{"compound": "alpha-Ta2C", "method": "revPBE", "remark": "doubtful: the k-mesh, or the interpolation on it, may be too coarse", "DOS within ~0.2 eV of EF [states/eV per atom]": 0.241, "⟨vF⟩ [10⁵ m/s]": 4.125}
{"compound": "AlNbC2", "space_group": "R-3m, rhombohedral", "method": "DFT (PBE)", "wavenumber of the lowest-lying optical phonon at the Brillouin zone centre (negative if imaginary) [cm⁻¹]": 108.3}
{"compound": "AgInCr4Se8", "space_group": "F-43m, cubic", "system": "-2.25% (111) biaxial strain, out-of-plane dimension fixed", "method": "DFT (PBEsol)", "average nearest-neighbor distance [Å]": 2.477, "d_min(Ag–first shell) [Å]": 2.503, "longest Ag bond length in the first coordination shell [Å]": 2.508}
{"compound": "La2Y2Lu2O9", "space_group": "P3m1, trigonal", "system": "ε_[0001] = +2.4%, uniaxial", "method": "DFT (r2SCAN)", "total energy per atom referenced to zero strain [meV per atom]": 3.038, "uniaxial stress σ (positive in tension) [GPa]": 2.863}
{"compound": "Mg2CdHg3O6", "space_group": "R3, rhombohedral", "system": "+1% (0001) biaxial strain", "method": "DFT (PBEsol)", "strain perpendicular to the (0001) plane [%]": -1.022}
{"compound": "TaSbO5", "space_group": "P2/m", "method": "DFT (PBE)", "calculated Eg^dir [eV]": 1.181}
{"compound": "Ga3AlN4", "space_group": "Amm2", "system": "-1% uniaxial strain along [010]", "method": "DFT (r2SCAN)", "directional harmonic mean hole mass ⟨1/mh*⟩⁻¹ [m₀]": 0.492, "total energy per atom referenced to zero strain [meV per atom]": 1.080, "uniaxial stress σ (positive in tension) [GPa]": -3.028}
{"compound": "Mo4IrPt2Ag", "space_group": "Pmm2", "system": "+1.5% biaxial strain in the (001) plane", "method": "DFT (PBEsol)", "DOS within ~0.2 eV of EF [states/eV per atom]": 0.752}
{"compound": "Hf2N", "space_group": "P4_2/mnm, tetragonal", "system": "+2.4% (001) biaxial strain", "method": "SevenNet-l3i5 (machine-learned potential)", "total energy per atom referenced to zero strain [meV per atom]": 15.01, "mean in-plane normal stress in the tension-positive convention [GPa]": 6.281}
{"compound": "Nb3VO8", "space_group": "Cmmm, orthorhombic", "method": "DFT (PBEsol)", "remark": "not the ground state; doubtful", "ΔHf [eV/atom]": -2.59}
{"compound": "Ti2Nb3VN6", "space_group": "Cm, monoclinic", "system": "-1% (001) biaxial strain", "method": "PET-OMat-S (machine-learned potential)", "total energy per atom referenced to zero strain [meV per atom]": 3.496, "mean in-plane normal stress in the tension-positive convention [GPa]": -5.594}
{"compound": "Co2AgAu", "space_group": "P-6m2, hexagonal", "system": "uniaxial [1-100] strain of +2.25%, laterally clamped", "method": "DFT (r2SCAN)", "DOS within ~0.2 eV of EF [states/eV per atom]": 0.650, "spin polarisation near the Fermi level [%]": -57.08, "maximum atom-resolved spin moment [μ_B]": 2.058}
{"compound": "Mn3AgZn4", "space_group": "Cmmm, orthorhombic", "system": "with the lattice vectors of Mn3CuZn4", "method": "WC", "net magnetization [μB per atom]": 1.03}
{"compound": "rock-salt HfN", "space_group": "Fm-3m", "method": "DFT (r2SCAN)", "remark": "without LO-TO splitting", "maximum zone-center phonon frequency (no LO-TO splitting) [cm⁻¹]": 500}
{"compound": "Sc4SSeTe4", "space_group": "C2/m, monoclinic", "method": "PBE+D3(BJ)", "mean bond length between the Sc site and its 6 nearest neighbours [Å]": 2.785}
{"compound": "PtIr3Ge4", "space_group": "Pm, monoclinic", "method": "DFT (PBEsol)", "DOS within ~0.2 eV of EF [states/eV per atom]": 0.332}